Simulation summary

Ti2AlO (P63/mmc), (10-10) surface / r2SCAN / surface formation energy: 1.59 J m-2
gamma-ZrNiH$_3$(011) slab, no spin / r2SCAN / surface formation energy: 1.47 J m-2
double perovskite Ca$_2$ScTaO$_6$ / the study of doping limits (r²SCAN, against HSE06's band edges) / E$_F$ − E$_V$ at the p-type doping limit: 1.88 eV / n-type Fermi-level limit below E$_C$: 0.44 eV
Ca$_3$Ni$_2$Ge$_3$ (Cmcm) / r2SCAN / ρ$_{calc}$: 4.78 g/cm³ / decomposition energy (negative if stable): 35 meV per atom / E$_{coh}$: 3.99 eV/atom / total DOS at the Fermi energy: 0.63 per eV per atom